Crystal  Symmetry  Method  Result
Pd4Ag3Sb  I4/mmm  r²SCAN  average QTAIM atomic volume of Pd 16.6 Å^3; average QTAIM atomic volume of Ag 15.9 Å^3; average QTAIM atomic volume of Sb 17.8 Å^3
Ti2Sn3  Cmce  r²SCAN  average QTAIM atomic volume of Ti 12.7 Å^3; average QTAIM atomic volume of Sn 26.4 Å^3
K3V(PO4)2  P-3m1  r²SCAN+U  average QTAIM atomic volume of K 18.1 Å^3; average QTAIM atomic volume of V 8.0 Å^3; average QTAIM atomic volume of P 2.7 Å^3; average QTAIM atomic volume of O 15.1 Å^3
CeBr8  C2/c  r²SCAN+rVV10  average QTAIM atomic volume of Ce 19.1 Å^3; average QTAIM atomic volume of Br 37.0 Å^3